Task: estimate the HSE06 hybrid DFT result for oxygen on the phosphorus site (O(P)) in zinc-blende gallium phosphide (space group F-43m) (charge 0, spin 1/2, about C3v symmetry, nucleus: P with 4 Ga at 2.36 to 2.38 Å, 8.03 Å from the atom with the most spin, mean of 6 alike) (remark: the isotropic part lacks core polarization).
Answer: weakest principal phosphorus-31 hyperfine coupling 6.49 MHz, intermediate-magnitude principal value of the ³¹P hyperfine tensor 6.56 MHz and strongest principal phosphorus-31 hyperfine coupling 8.66 MHz

Task: estimate the HSE06 hybrid DFT result for a vacancy on the indium sublattice (V(In)) in zinc-blende indium phosphide (space group F-43m) (charge 0, spin 1/2, about Cs symmetry, nucleus: P with 4 In at 2.54 to 2.62 Å, 6.15 Å from the atom with the most spin, mean of 2 alike) (remark: a lower, rearranged state exists; the state is in doubt; the isotropic part lacks core polarization).
Answer: weakest principal phosphorus-31 hyperfine coupling 138 MHz, intermediate-magnitude principal value of the ³¹P hyperfine tensor 140 MHz and strongest principal phosphorus-31 hyperfine coupling 166 MHz

Task: estimate the HSE06 hybrid DFT result for phosphorus on the aluminum site (P(Al)) in alpha-alumina (space group R-3c) (charge +1, spin 1/2, about C3 symmetry, nucleus: P with 3 O at 1.64 Å, part of the defect and with the most spin) (remark: this charge is never the stable one; the isotropic part lacks core polarization).
Answer: weakest principal phosphorus-31 hyperfine coupling 5846 MHz, intermediate-magnitude principal value of the ³¹P hyperfine tensor 5846 MHz and strongest principal phosphorus-31 hyperfine coupling 6282 MHz

Q: What does HSE06 hybrid DFT give for the oxygen–phosphorus complex (O(C)–P(Si)) in 4H-silicon carbide (4H polytype, charge +2, spin 1/2, on the hexagonal site of C and the quasi-cubic site of Si, about Cs symmetry, nucleus: P with 3 C at 1.78 to 1.79 Å, part of the defect and with the most spin) (remark: the isotropic part lacks core polarization)?
A: The weakest principal phosphorus-31 hyperfine coupling is 651 MHz, the intermediate-magnitude principal value of the ³¹P hyperfine tensor is 651 MHz and the strongest principal phosphorus-31 hyperfine coupling is 1310 MHz.